Computed values

r²SCAN+rVV10 with HSE06 band edges predicts that the NaMgF3 (001)/cubic GaN (110) interface has a barrier height for holes going from the film to the substrate of -4.73 eV and a barrier height for electrons going from the substrate to the film of 1.88 eV.
r²SCAN+rVV10 with HSE06 band edges predicts that Pnma NdRhO3(001) on P42/mnm SnO2(100) (remark: 4f levels left out) has a barrier height for holes going from the film to the substrate of 1.46 eV and a barrier height for electrons going from the substrate to the film of 0.874 eV.